Computed values

ordered SiSe1.5S0.5(20-1) surface [Cm], terminated by Se over Se and 2 Si, from the bulk band edges / r²SCAN+rVV10 / electron affinity 3.59 eV
Ca2RhSi [R3m] / r²SCAN+rVV10 / theoretical band gap 0.00 eV
ZrIn3(101) surface [I4/mmm], terminated by half a layer of In over In, In and Zr / r²SCAN / outer atoms move out from slab middle (In) 0.18 Å
Sn0.625Mn0.375S [Pnma], random alloy / r²SCAN+rVV10 (remark: The cell didn't keep the structure that is given, since its atoms moved up to 1.2 Å from their sites and it was strained by 8%, so its values are those of a distorted form) / mixing energy 96.7 meV/atom / interaction parameter 0.825 eV per shared site / net spin moment 0.00 μB/atom / density 4.54 g/cm³ / volume above Vegard's law 8.5 %